Computed values

the aqueous ionization of [Sn(OH)(H2O)3]⁺ to [Sn(OH)2(H2O)] and H⁺ accompanied by H2O loss was studied in ωB97M-V/C-PCM//B3LYP-D4 with no outer waters and a literature proton hydration energy (remark: the same calculation in ωB97M-V/SMD missed its lab check), where its pKa at 25 °C equals 0.0.

the dissociation of [Co(C2H5O7P2)(H2O)4]⁻ into [Co(C2H4O7P2)(H2O)4]²⁻ and H⁺ in water (ligand, in any protonation state: 1-hydroxyethane-1,1-diphosphonate) was studied in ωB97M-V/SMD//B3LYP-D4 with 12 explicit outer waters (remark: this method missed its lab check; the method's mean absolute error on like measurements is 1.6 log units), where its pKa at 25 °C equals 6.2 and its standard Gibbs energy of reaction at 25 °C equals 35.4 kJ/mol.

Within ωB97M-V/C-PCM//B3LYP-D4 with no outer waters and a literature proton hydration energy, the acid-base equilibrium [Ge(C2H4NO2)(OH)4]⁻ + H2O ⇌ H⁺ + [Ge(C2H4NO2)(OH)5]²⁻ in water (ligand, in any protonation state: glycinate) (remark: the same calculation in ωB97M-V/SMD missed its lab check) is found to have a pKa at 25 °C of 21.8.

the aqueous equilibrium [Ru(C2O4)(H2O)4]⁺ ⇌ [Ru(C2O4)(OH)(H2O)3] + H⁺ (ligand, in any protonation state: oxalate) was studied in ωB97M-V/SMD//B3LYP-D4 with 12 explicit outer waters (remark: this method missed its lab check; the method's mean absolute error on like measurements is 1.6 log units), where its pKa at 25 °C equals 4.2 and its standard Gibbs energy of reaction at 25 °C equals 23.8 kJ/mol.

Within PBE0-D3(BJ)/SMD//B3LYP-D4 with no outer waters and a literature proton hydration energy, the dissociation of [PtCl3(H2O)]⁻ into [PtCl3(OH)]²⁻ and H⁺ in water (remark: the same calculation in ωB97M-V/SMD missed its lab check; the method's mean absolute error on like measurements is 4.1 log units) is found to have a pKa at 25 °C of 10.8.

Within ωB97M-V/C-PCM//B3LYP-D4 with no outer waters and a literature proton hydration energy, the acid-base equilibrium [Si(C2O4)(OH)3]⁻ + H2O ⇌ H⁺ + [Si(C2O4)(OH)4]²⁻ in water (ligand, in any protonation state: oxalate) (remark: the same calculation in ωB97M-V/SMD missed its lab check) is found to have a pKa at 25 °C of 15.9.

Within r2SCAN-D4/SMD//B3LYP-D4 with 12 explicit outer waters, the aqueous equilibrium [Cu(NH3)3(H2O)2]²⁺ ⇌ [Cu(NH3)3(OH)(H2O)]⁺ + H⁺ (remark: the same calculation in ωB97M-V/SMD missed its lab check; the method's mean absolute error on like measurements is 2.6 log units) is found to have a pKa at 25 °C of 6.0.

Within ωB97M-V/SMD//B3LYP-D4 with no outer waters and a literature proton hydration energy, the aqueous equilibrium [Co(C6H5O2)(H2O)4]⁺ ⇌ [Co(C6H4O2)(H2O)4] + H⁺ (ligand, in any protonation state: catecholate) (remark: this method missed its lab check; the method's mean absolute error on like measurements is 4.1 log units) is found to have a pKa at 25 °C of 6.1 and a standard Gibbs energy of reaction at 25 °C of 34.6 kJ/mol.